First-principles data

DFT-PBEsol run on TaHfSiGe (space group Pm, no. 6) finished: electronic density of states near the Fermi level (within about 0.2 eV) = 0.499 states/eV per atom
GW (G₀W₀@PBE) run on zinc-blende KCl finished: calculated minimum direct energy gap = 8.028 eV; vs experimental value: KCl (rock-salt, Fm-3m): band gap 8.5 eV (approximate)
DFT-PBE run on AlGaO₃ (space group R3̄, no. 148) finished: energy relative to the ordered R32 structure = -7.796 meV per atom
DFT (LDA) run on CeAg₂As₂ (space group P3̄m1, no. 164), -0.5% (101̄0) biaxial strain finished: calculated minimum direct energy gap = 0.447 eV